DFT results

[PBEsol] TeS (P63mc): volume = 38.4 Å3/atom